First-principles data

We ran r²SCAN on Sc$_2$AlInO$_6$ (P2$_1$/c) and found that its frequency of the lowest Γ-point optical mode (negative values denote imaginary frequencies) is 90.79 1/cm, its average ε$_∞$ is 4.316 and its polarization-averaged long-wavelength refractive index is 2.077.